DFT results

Calculations on yttrium indium oxide in Pm, No. 6 with GGA-PBE (remark: doubtful: it includes the strain energy of another functional's geometry) yield an energy of mixing from Y2O3 and In2O3 in the P21/m structure of 17.84 meV/atom.